Q: What does RPBE give for BTO (BaTiO3) (P4mm) (tetragonal perovskite structure, in tension along [001], other stresses relaxed) (remark: the same calculation in r2SCAN missed its lab check; in r2SCAN the structure is unstable, or nearly so, even before it's strained; another distortion may set in much earlier; the functionals may not fail in the same way; earlier instabilities weren't tested)?
A: The ideal tensile strength σ_ideal at the first Cauchy stress maximum is 12.0 GPa.